According to ωB97X-D3(BJ), the product-side complex in the gas-phase protolytic ligand exchange Pt(CH2CHCH2)2 + HBr → Pt(CH2CHCH2)Br + CH3CHCH2 (multiplicity = 1) has a H–C distance (bond formed in the reaction) of 1.10 Å and a H-C Mayer bond order (bond formed by the reaction) of 0.96. According to ωB97X-D3(BJ), the product complex of the gas-phase protolysis Pt(CH3)3Cp + HBr → Pt(CH3)3Br + CpH (multiplicity = 1) has a H–C distance (bond formed in the reaction) of 1.10 Å and a H-C Mayer bond order (bond formed by the reaction) of 0.92. At the ωB97X-D3(BJ) level, the saddle point for the gas-phase SiCl(CH3)2(OH) + H2O → SiCl(CH3)(OH)2 + CH4 protonolysis reaction (on the singlet surface) shows a forming H–C bond length of 1.32 Å and a MBO(H···C) for the bond being formed of 0.46. According to ωB97X-D3(BJ), the saddle point for the gas-phase WH(CH3)5 + H2 → WH2(CH3)4 + CH4 protonolysis reaction (on the singlet surface) has a forming H–C bond length of 1.56 Å and a MBO(H···C) for the bond being formed of 0.24. According to ωB97X-D3(BJ), the gas-phase addition reaction between MoO2(acac)2 and HCHO that gives Mo(HCOO)(acac)2(OH) (acac: acetylacetonate) has a r_H–C (broken bond, product geometry) of 2.40 Å, a Mayer bond order of the broken H-C bond in the product of 0.00, a d(H–O) of the new bond in the product of 0.99 Å, a Mayer's bond order for the new hydrogen-oxygen bond in the reaction product of 0.87, a d(C–O) of the new bond in the product of 1.23 Å and a Mayer's bond order for the new carbon-oxygen bond in the reaction product of 1.72. According to ωB97X-D3(BJ), the product complex of the gas-phase protolysis Rh(MeCp)(chd) + CH3SH → Rh(CH3S)(chd) + MeCpH (singlet; MeCpH: 1-methylcyclopentadiene, chd: 1,3-cyclohexadiene) has a H–C distance (bond formed in the reaction) of 1.10 Å and a H-C Mayer bond order (bond formed by the reaction) of 0.93. At the ωB97X-D3(BJ) level, the product complex of the gas-phase protolysis Rh(C2H4)2Cp + CH3CH2OH → Rh(CH3CH2O)(C2H4)2 + CpH (multiplicity = 1) shows a H–C distance (bond formed in the reaction) of 1.10 Å and a H-C Mayer bond order (bond formed by the reaction) of 0.93. At the ωB97X-D3(BJ) level, the transition state of the gas-phase protolysis Rh(C2H4)2Cp + HBr → Rh(C2H4)2Br + CpH (on the singlet surface) shows a forming H–C bond length of 1.23 Å and a MBO(H···C) for the bond being formed of 0.61. According to ωB97X-D3(BJ), the reactant complex of the gas-phase protolysis Ru(MeCp)2 + HCOOH → Ru(HCOO)(MeCp) + MeCpH (singlet; MeCpH: 1-methylcyclopentadiene) has a H–C distance (bond formed in the reaction) of 2.55 Å and a H-C Mayer bond order (bond formed by the reaction) of 0.00. At the ωB97X-D3(BJ) level, the gas-phase transition state for the protolysis AlH(CH3)2 + (CH3)2NNH2 → AlH(CH3N(CH3)NH)(CH3) + CH4 (on the singlet surface) shows a forming H–C bond length of 1.42 Å and a MBO(H···C) for the bond being formed of 0.45. At the ωB97X-D3(BJ) level, the reactant complex of the gas-phase protolysis YCp3 + CH3OH → Y(CH3O)Cp2 + CpH (multiplicity = 1) shows a H–C distance (bond formed in the reaction) of 2.53 Å and a H-C Mayer bond order (bond formed by the reaction) of 0.00.